DFT results

formula, symmetry, case, functional, remark, width-normalized ballistic conductance [G₀/nm], area-specific ballistic conductance G_bal/A [×10¹⁵ S/m²], ratio of ballistic conductance per cross-sectional area to that of the bulk, σ/σ_bulk (same constant τ), "G_bal/G_bal,clean along the same crystal direction"
Ir, Fm-3m, "unsupported 1.16-nm-thick nanosheet with (100) faces, made, 6 atomic layers, with 6.7 H atoms/nm² adsorbed in an ordered layer on the top face, 300 K, current along [001]", PBEsol on rescaled r2SCAN geometries, not checked against measurements, 21.7, 1.46, 0.709, 0.494, 0.827